{"formula": "YNi₂Ge (yttrium nickel germanide)", "sg": "P6₃/mmc", "case": "(101̄0) slab, 3.5 Å film", "xc": "hybrid DFT (HSE06)", "computed band-gap energy [eV]": 0.00}
{"formula": "intermetallic TiNb₂Pt", "sg": "P4₂/mmc", "case": "Ti-site Sc (ScTi), 1 in 8", "xc": "DFT (PBEsol)", "D(E) averaged from about 0.4 eV below to about 0.4 eV above EF [states/eV per atom]": 0.867}
{"formula": "half-Heusler TiPtGe", "sg": "F4̄3m", "case": "Ge-site vanadium, 12.5% V", "xc": "DFT (PBEsol)", "computed occupied-unoccupied gap [eV]": 0.000}
{"formula": "Li₃LaAt₆", "sg": "C2", "case": "neutral Li vacancy defect (VLi) (site 1 of 3), 30-atom cell, from the pure elements", "xc": "optPBE-vdW", "remark": "doubtful: it includes the strain energy of another functional's geometry", "defect formation enthalpy ΔHf [eV]": 2.87}
{"formula": "intermetallic TiTa₂Ru₅Al₂ (1 0 1)", "sg": "P4/mmm", "case": "12.1 Å film", "xc": "r²SCAN+rVV10", "D(E) averaged from about 0.2 eV below to about 0.2 eV above EF [states/eV per atom]": 0.481}
{"formula": "ordered Ta₀.₅Nb₀.₅C", "sg": "P1̄", "case": "neutral C vacancy defect (VC) (site 1 of 5), 32-atom cell, from the pure elements", "xc": "hybrid DFT (HSE06)", "remark": "doubtful: it includes the strain energy of another functional's geometry", "defect formation enthalpy ΔHf [eV]": 0.42}
{"formula": "CaLaAgSi₃ (calcium lanthanum silver silicide)", "sg": "Fmmm", "case": "Si-site Ga (GaSi) (site 1 of 2), 1 in 12", "xc": "r²SCAN+SOC", "remark": "doubtful: it includes the strain energy of another functional's geometry", "substitution energy [eV]": -0.05}
{"formula": "CuAlCl₄ (copper aluminum chloride)", "sg": "I4̄", "case": "Cu-site Zn (ZnCu), 20% Zn", "xc": "hybrid DFT (HSE06)", "lattice parameter a [angstrom]": 5.896, "lattice parameter c [angstrom]": 10.14, "average bond length at the dopant site (4 nearest neighbors) [angstrom]": 2.704, "relative change in volume per atom [%]": 5.396}
{"formula": "WTi₂C₂Si", "sg": "P3m1", "case": "Ti-site Zr (ZrTi) (site 3 of 4), 1 in 16", "xc": "r²SCAN+rVV10", "remark": "doubtful: the cells may differ in a second way, such as a distortion that only some of them made, so their differences needn't come from the stated change", "substitution energy [eV]": 0.26}
{"formula": "HgGa₂Po₄ (1 0 1)", "sg": "I4̄2m", "case": "5.5 Å film", "xc": "hybrid DFT (HSE06)", "computed band-gap energy [eV]": 1.68}
{"formula": "intermetallic Ir₈Co (1 0 0)", "sg": "I4/mmm", "case": "12.1 Å film", "xc": "hybrid DFT (HSE06)", "net spin moment [μB per atom]": 0.30}
{"formula": "In2Al3As5", "sg": "Cm", "xc": "hybrid DFT (HSE06)", "computed band-gap energy [eV]": 1.66}
{"formula": "CuIrGeS₄", "sg": "Imma", "case": "Ge-site Si (SiGe), 1 in 4", "xc": "MACE-MPA-0 (machine-learned potential)", "substitution energy [eV]": -0.62}
{"formula": "AgFeS₂ (silver iron sulfide)", "sg": "I4̄2d", "case": "neutral S vacancy defect (VS), 40-atom cell", "xc": "r²SCAN-L", "cell spin magnetic moment [μ_B]": 0.000, "largest atomic spin magnetic moment [μ_B]": 3.290}
{"formula": "Mg₂Cd₄S₄TeSe", "sg": "Cm", "xc": "DFT (LDA)", "remark": "doubtful: it includes the strain energy of another functional's geometry", "enthalpy of mixing ΔH_mix from the Imm2 end members MgCd₂S₂Te and MgCd₂S₂Se [meV per atom]": 2.525}
{"formula": "Y₃Se₂ (yttrium selenide)", "sg": "R3̄c", "case": "(101̄0) slab, 7.9 Å film", "xc": "DFT (PBEsol)", "D(E) averaged from about 0.2 eV below to about 0.2 eV above EF [states/eV per atom]": 0.835}
{"formula": "intermetallic Sr₄GaBi", "sg": "C2/c", "case": "Bi-site Ge (GeBi), 1 in 4", "xc": "hybrid DFT (HSE06)", "D(E) averaged from about 0.4 eV below to about 0.4 eV above EF [states/eV per atom]": 0.528}
{"formula": "intermetallic Pd₂Au₃CuSn₆", "sg": "P3̄m1", "xc": "hybrid DFT (HSE06)", "remark": "doubtful: it includes the strain energy of another functional's geometry", "E_form [eV per atom]": -0.30}
{"formula": "Pt₂GaSi (platinum gallium silicide)", "sg": "P2₁/m", "case": "(0 0 1) slab, 18.7 Å film", "xc": "r²SCAN+SOC", "D(E) averaged from about 0.2 eV below to about 0.2 eV above EF [states/eV per atom]": 0.290}
{"formula": "SnGe₂Te₃", "sg": "P3m1", "case": "sheet, 1 layer", "xc": "TASK", "computed band-gap energy [eV]": 0.17}
{"formula": "intermetallic Hf₈Al (1 0 0)", "sg": "I4/mmm", "case": "9.4 Å film", "xc": "DFT (PBEsol)", "D(E) averaged from about 0.2 eV below to about 0.2 eV above EF [states/eV per atom]": 1.093}
{"formula": "Li5AgO4", "sg": "C2/m", "xc": "SevenNet-l3i5+D3(BJ) (machine-learned potential)", "atomic volume [Å^3/atom]": 10.1}
{"formula": "intermetallic Y₂PdAg", "sg": "P4/mmm", "case": "neutral Y vacancy defect (VY), 32-atom cell, from the pure elements", "xc": "SevenNet-0 (machine-learned potential)", "defect formation enthalpy ΔHf [eV]": 1.16}
{"formula": "α-GeS", "case": "Ge-site W (WGe), 1 in 16", "xc": "rVV10", "remark": "doubtful: the moment doesn't fit the electron count, so bands are partly filled on this k-mesh", "cell spin magnetic moment [μ_B]": 2.667, "largest atomic spin magnetic moment [μ_B]": 1.524}
{"formula": "Sr₃GeO", "sg": "Pnma", "case": "O-site S (SO), 1 in 8", "xc": "DFT (PBEsol)", "computed largest Eg near the Fermi energy [eV]": 0.537, "computed occupied-unoccupied gap [eV]": 0.537}
{"formula": "Mg3Pt12Ag", "sg": "P4/mmm", "case": "neutral Pt vacancy (site 2 of 5), 32-atom cell", "xc": "DFT (PBEsol)", "D(E) averaged from about 0.4 eV below to about 0.4 eV above EF [states/eV per atom]": 0.771}
{"formula": "VNCl₄", "sg": "P1̄", "case": "N-site C (C_N), 1 in 6", "xc": "rVV10", "computed largest Eg near the Fermi energy [eV]": 0.431, "computed occupied-unoccupied gap [eV]": 0.431}
{"formula": "intermetallic CrAl₂", "case": "(001) film, about 12 Å thick, with Ga for the outermost Al", "xc": "HSEsol", "remark": "doubtful", "E_vac − EF [eV]": 4.64}
{"formula": "intermetallic Ag₉Cu₉Al₁₇In", "sg": "R3m", "xc": "r²SCAN+rVV10", "D(E) averaged from about 0.4 eV below to about 0.4 eV above EF [states/eV per atom]": 0.280}
{"formula": "intermetallic Mg₂Pd₃Zn₄ (0 1 0)", "sg": "C2/m", "case": "7.8 Å film", "xc": "DFT (r2SCAN)", "mean distance to the closest neighbouring atom [angstrom]": 2.588, "distance between the top and bottom atomic planes of the slab [angstrom]": 6.239, "minimum distance between any two atoms [angstrom]": 2.539}
{"formula": "intermetallic Cu₇In₆", "sg": "R3̄m", "xc": "HSEsol", "computed band-gap energy [eV]": 0.00}
{"formula": "Ta₄CoSi (tantalum cobalt silicide)", "sg": "I422", "case": "neutral Ta vacancy defect (VTa), 24-atom cell, from the pure elements", "xc": "WC", "remark": "doubtful: it includes the strain energy of another functional's geometry", "defect formation enthalpy ΔHf [eV]": 4.14}